Q: What does DFT-r2SCAN give for hexagonal MoTaTe₄ (P6̄m2)?
A: The calculated band gap is 0.0 eV.

Task: estimate the DFT-PBEsol result for orthorhombic AsInPSb (Pmm2) (ε_biax = +1.5% in the (010) plane).
Answer: lattice constant a 4.040 Å, lattice constant b 5.503 Å, lattice constant c 4.129 Å, density 6.195 g/cm³, mean distance to the nearest neighbour 2.685 Å and shortest distance from P to its first shell of neighbours 2.672 Å